VNi5Cu2 [I4/mmm], (116) surface, no spin by r2SCAN → surface energy σ 2.33 J m-2
Ga8BiAs7 [F-43m] by r²SCAN+rVV10 → B_0 69 GPa
SrLaZnRuO6 [P21], temperature: 300 by HSE06 (remark: without scattering by spins) → largest principal value of the lattice thermal conductivity tensor at 300 K (HSE06, phonon BTE) 3.18 W/(m·K), Tr(κ_L)/3 of the isotope-pure crystal at 300 K from the phonon Boltzmann equation with HSE06 3.04 W/(m·K), κ_ph(300 K) along a from HSE06 Boltzmann transport calculations 3.14 W/(m·K), b-axis lattice thermal conductivity at 300 K (HSE06, phonon BTE) 2.76 W/(m·K), HSE06 lattice thermal conductivity κ_lat in the c direction at 300 K from the phonon Boltzmann equation 3.17 W/(m·K)
Hg8In [C2/m], (001) surface by r²SCAN+rVV10 → surface energy σ 0.47 J m-2